crystal & space group & method & cell volume per atom [Å³/atom] \\
\hline
ScNbGa$_{2}$ & Pmmm, No. 47 & RPBE & 18.0 \\